DFT results

B3LYP-D4/C-PCM predicts that Si–N bond cleavage by aqueous H<sub>2</sub>F<sub>3</sub>⁻ in the silicon nitride cluster model Si(OH)<sub>2</sub>F-NHSiH<sub>3</sub> (3 further explicit waters, etchant at 1 mol/L, associative path) (remark: this method missed its lab check; ωB97M-V's Si-N barriers are far below those from measured etch rates) has a free energy rise between the two structures that determine the ωB97M-V barrier (25 °C) of 54.7 kJ/mol.

B3LYP-D4/C-PCM gives oxidation by aqueous HO<sub>2</sub>⁻ of the Ge–Ge bond in germanium modeled as a GeH<sub>2</sub>(GeH<sub>3</sub>)–GeH<sub>3</sub> cluster (1 further explicit water, etchant at 1 mol/L, one-step oxidation) (remark: this method missed its lab check; with so few waters the barrier may be far off; ωB97M-V's barriers for Ge and SiGe are far above those from measured etch rates) a free energy rise between the two structures that determine the ωB97M-V barrier (25 °C) of 103.2 kJ/mol.